Simulation summary

Formula	Space group	System	Theory	Remark	Result	expt.
HfO2	Pca21	at 10 GPa	DSH	-	computed E$_{gap}$ 7.06 eV	HfO2 (phase not stated) at ambient pressure: band gap 5.5 eV (approximate)
VPb$_{2}$Br$_{6}$	C2/m	-	HSE06 hybrid DFT	-	total magnetic moment per atom 0.33 μB/atom	-
β-Ge$_{3}$N$_{4}$	P6$_{3}$/m	at a pressure of 5 GPa	DFT (PBEsol)	-	static ε$_{r}$ 10.3	Ge3N4 (phase not stated): static permittivity 6.5 (film)
TaW$_{2}$Si$_{6}$	C222	-	DFT (PBEsol)	-	density of states within about 0.2 eV of the Fermi energy 0.244 states/eV per atom; G$_{VRH}$ 162.8 GPa; VRH Young's modulus 392.3 GPa; ν$_{H}$ 0.204; speed of sound (longitudinal, polycrystalline) 6.715 km/s; transverse acoustic velocity v$_{T}$ in polycrystalline form 4.093 km/s	-
SrMgSi	F$\bar{4}$3m	-	HSE06 hybrid DFT	doubtful: it includes the strain energy of another functional's geometry	ΔE$_{mix}$ vs. Fm$\bar{3}$m Mg$_{2}$Si and Fm$\bar{3}$m Sr$_{2}$Si 1.340 meV/atom	-
SnO	Pmn2$_{1}$	-1% (001) biaxial strain	r2SCAN meta-GGA	-	computed direct band gap 2.276 eV	unstrained SnO (P4/nmm): smallest direct gap 2.27 eV
MgTl2SnS4	I-42m	-	rev-vdW-DF2	-	hole effective mass (harmonic mean over directions) 0.564 m0	-
HfSeTe	P3m1	-	r2SCAN+D3(BJ)	-	lattice parameter a 3.863 Å; unit-cell edge length c 6.509 Å; density ρ 7.600 g/cc; ⟨d$_{NN}$⟩ 2.739 Å; average distance from Te to its 3 nearest neighbors 2.883 Å	-
A15 Ta$_{3}$Au	-	-	PET-OMat-S (machine-learned potential)	-	softest optical mode frequency at q = 0 (negative if unstable) 60.55 1/cm	-
Ru4CN2O	P2/m	-	HSE06 hybrid DFT	-	computed E$_{gap}$ 0.00 eV	-
ordered TiPTe$_{0.5}$Se$_{0.5}$	Imm2	-	DFT (PBEsol)	without LO-TO splitting	highest phonon wavenumber at q = 0 (without LO–TO splitting) 362 1/cm	-
wurtzite BeS	-	at a pressure of 3 GPa	r2SCAN meta-GGA	-	softest optical mode frequency at q = 0 (negative if unstable) 164.5 1/cm; average lattice thermal conductivity at 300 K 149.9 W m⁻¹ K⁻¹; phonon thermal conductivity perpendicular to the c-axis at 300 K 152.2 W m⁻¹ K⁻¹; lattice thermal conductivity κ$_{L}$ along c at 300 K 145.5 W m⁻¹ K⁻¹; κ$_{l}$,avg (300 K, no isotope scattering) 162.0 W m⁻¹ K⁻¹	-
Sr$_{3}$Ag$_{2}$Cu$_{2}$P$_{4}$	P$\bar{3}$m1	-	r2SCAN meta-GGA	-	softest optical mode frequency at q = 0 (negative if unstable) 37.39 1/cm	-
InAl$_{2}$BN$_{4}$	P$\bar{4}$2m	-	PBEsol+D3	-	computed direct band gap 2.111 eV	-
BaMg$_{2}$Bi$_{2}$	I4/mmm	-	MVS	-	electron effective mass m* 0.39 m0	-
Ba$_{2}$PtAu	Amm2	at a pressure of 1.5 GPa	r2SCAN meta-GGA	-	density of states within about 0.2 eV of the Fermi energy 0.539 states/eV per atom; average v$_{F}$ 5.285 10⁵ m/s	-
Cu$_{2}$CdSnSeTe$_{3}$	Cm	uniaxial [010] strain of +1.5%	AM05	-	density of states within about 0.2 eV of the Fermi energy 0.050 states/eV per atom	-
Li2CuRh3S6	R-3	-	HSE06 hybrid DFT	doubtful: the cell and its end members may not have kept one structure	ΔE$_{mix}$ vs. P$\bar{3}$m1 LiRhS$_{2}$ and P$\bar{3}$m1 CuRhS$_{2}$ -0.734 meV/atom	-
Zr$_{2}$Ir$_{3}$Cd$_{2}$	R$\bar{3}$m	uniaxial [1$\bar{1}$00] strain of -2.4%	PET-OMat-S (machine-learned potential)	without LO-TO splitting	highest phonon wavenumber at q = 0 (without LO–TO splitting) 203 1/cm	-
ordered Mg$_{0.8}$Zn$_{0.2}$O	R$\bar{3}$m	+0.8% (0001) biaxial strain	MS0	-	computed E$_{gap}$ 3.97 eV	-
BaPt$_{2}$As	I$\bar{4}$2d	at a pressure of 0.5 GPa	DFT-LDA	-	volume per atom 26.3 Å^3/atom	-
Co$_{2}$AlSi	Fm$\bar{3}$m	-0.8% (110) biaxial strain	TPSS	-	computed E$_{gap}$ 0.00 eV	-
TiNbMo$_{3}$	R3m	-	DFT (PBEsol)	-	formation energy -0.15 eV/atom	-
Ag2ZnI4	I-4	-	DFT-LDA	-	softest optical mode frequency at q = 0 (negative if unstable) 33.41 1/cm	-
ZrSn$_{3}$S$_{6}$Se$_{2}$	C2/m	-	r2SCAN meta-GGA	doubtful	hole effective mass (harmonic mean over directions) 0.760 m0	-
Mn$_{2}$CoSn	F$\bar{4}$3m	-	r2SCAN meta-GGA	-	density of states within about 0.2 eV of the Fermi energy 0.227 states/eV per atom; average v$_{F}$ 7.611 10⁵ m/s; spin polarization near E$_{F}$ 44.60 %; maximum spin magnetic moment on a single atom 3.921 μB	-
Pb$_{2}$HfO$_{4}$	P4$_{2}$/mbc	-	N12	doubtful: it includes the strain energy of another functional's geometry	formation energy -2.13 eV/atom	-
ordered Ga$_{0.75}$Al$_{0.25}$Sb$_{0.25}$As$_{0.75}$	Amm2	-	PET-MAD-S 1.6 (machine-learned potential)	-	formation energy -0.41 eV/atom	-
Sc$_{2}$SiSe	R$\bar{3}$m	-	HSE06 hybrid DFT	-	volume per atom 20.6 Å^3/atom	-
RbAlSi	P$\bar{6}$m2	-	optB88-vdW	without LO-TO splitting	highest phonon wavenumber at q = 0 (without LO–TO splitting) 427 1/cm	-
SnSe$_{2}$	Fd$\bar{3}$m	-	DFT-LDA	doubtful: the gap is so narrow that the bands may be crossed or inverted	computed direct band gap 0.317 eV	SnSe2 (CdI2 type, P-3m1): smallest direct gap 1.62 eV (single crystal, 300 K, forbidden direct transitions, optical absorption edge)
SrMgAuSiGe	C2221	-	r2SCAN+SOC	-	volume per atom 21.0 Å^3/atom	-